1. Ca2Cu2Al3(20-1) (space group #12), terminated by a half-occupied layer of Ca over Al: r2SCAN mean of the two principal surface stresses (tension positive) 1.0 N/m
2. LaMg5Ir2 (space group Immm), (100) surface, ending in LaMg5Ir2 over LaMg5Ir2: r2SCAN mean of the two principal surface stresses (tension positive) 0.8 N/m
3. Ba6Sn2NF(111) (space group #225), terminated by a half-occupied layer of F over Ba3Sn: r2SCAN+rVV10 mean of the two principal surface stresses (tension positive) 0.2 N/m
4. Sr3SiO5 (space group I4/mcm), (100) surface, ending in Sr over 2 O: r2SCAN (remark: The ionisation energy lies outside the usual range, so it may be wrong) mean of the two principal surface stresses (tension positive) 0.3 N/m